DFT results

r2SCAN run on Ca2Bi2O7 (Imma), Sb substituting for Bi (site 1 of 2), 1 in 8 finished: a = 7.608 Å, cell parameter along the b axis = 10.58 Å, lattice parameter c = 7.631 Å, average of the 6 shortest interatomic distances from the doping site = 1.996 Å, ΔV_atom/V_atom = -1.222 %
r2SCAN run on SrRu2IrGa4 (R-3m), Pt substituting for Ir, 1 in 4 finished: a = 4.221 Å, lattice parameter c = 27.76 Å, average of the 8 shortest interatomic distances from the doping site = 2.624 Å, ΔV_atom/V_atom = 0.152 %
r2SCAN run on Ga3Al3N2P4 (Pm, monoclinic), Ge_Ga defect (next to 3 N), 1 in 6 finished: a = 6.247 Å, cell parameter along the b axis = 3.674 Å, lattice parameter c = 8.813 Å, average of the 3 shortest interatomic distances from the doping site = 2.150 Å, ΔV_atom/V_atom = 1.004 %
HSE06 run on NbO2I, sheet finished: a = 3.747 Å, cell parameter along the b axis = 3.934 Å, thickness excluding van der Waals radii = 7.297 Å
PBEsol run on Rb2TeN2 (C2/c), Si substituting for N, 1 in 12 finished: a = 10.44 Å, cell parameter along the b axis = 6.099 Å, lattice parameter c = 10.46 Å, mean separation between the doped site and its nearest neighbour (NN) = 1.615 Å, ΔV_atom/V_atom = 3.509 %
r2SCAN run on TiNb3 (P4/mmm, tetragonal) finished: a = 4.648 Å, lattice parameter c = 3.281 Å
r2SCAN run on Ti2AgCuAl2 (Amm2, orthorhombic) finished: a = 8.237 Å, cell parameter along the b axis = 5.138 Å, lattice parameter c = 8.869 Å
r2SCAN run on Mg4Zn3 (P6/mmm), Cd substituting for Mg (14-fold site), 1 in 24 finished: a = 5.144 Å, lattice parameter c = 5.567 Å, average of the 14 shortest interatomic distances from the doping site = 3.070 Å, ΔV_atom/V_atom = -0.190 %
HSE06 run on SrTiSi2O7 (Cmcm), In substituting for Ti, 1 in 4 finished: a = 5.379 Å, cell parameter along the b axis = 14.66 Å, lattice parameter c = 7.103 Å, mean separation between the doped site and its nearest neighbour (NN) = 2.071 Å, ΔV_atom/V_atom = 1.430 %
r2SCAN run on Zr2Mo3Si4 (P2_1/c, monoclinic) finished: a = 6.700 Å, cell parameter along the b axis = 6.739 Å, lattice parameter c = 6.594 Å, density = 6.882 g/cc, mean nearest-neighbour (NN) spacing = 2.540 Å, conventional-cell β = 109.2 °
HSE06 run on CuTaO3 (C2/m, monoclinic) finished: a = 9.566 Å, cell parameter along the b axis = 8.562 Å, lattice parameter c = 6.904 Å, conventional-cell β = 87.77 °
PBEsol run on Mg14ZrAl (Amm2, orthorhombic), Cd_Mg defect (site 7 of 7), 7.14% Cd finished: a = 10.13 Å, cell parameter along the b axis = 6.102 Å, lattice parameter c = 11.16 Å, average of the 12 shortest interatomic distances from the doping site = 3.123 Å, ΔV_atom/V_atom = -1.120 %